the reaction Ir(cyclo[C(CH2)CHCHCHCH])(cod)* → Ir(cod)* + cyclo[C(CH2)CHCHCHCH]* on Ir(100), cod: 1,5-cyclooctadiene by rev-vdW-DF2 → TS Ir···C distance (bond cleavage) 2.79 Å, magnitude of the imaginary frequency at the transition state in the rigid-slab approximation 139 cm^-1, net adsorbate charge at the transition state from Bader analysis 0.03 e, ZPE difference between transition state and initial state 0.05 eV